DFT results

When Ge_Al in scandium orthoaluminate (ScAlO3) [R3c] (site fraction 1/8) is calculated with r²SCAN, the net magnetic moment of the simulation cell (spin only) is 0.999 μ_B and the largest atomic spin magnetic moment is 0.354 μ_B.
We ran PW91 on neutral Vac_As (next to 4 Al) in ordered Ga0.2Al0.8As [Imm2] (supercell of 30 atoms) (remark: doubtful: the moment doesn't fit the electron count, so bands are partly filled on this k-mesh) and found that its net magnetic moment of the simulation cell (spin only) is 0.884 μ_B and its largest atomic spin magnetic moment is 0.047 μ_B.